Calculations on In$_5$La$_4$Se$_{13}$ [Pbam, No. 55] with PBEsol (remark: without LO-TO splitting) yield a highest phonon wavenumber at q = 0 (without LO–TO splitting) of 232 cm⁻¹.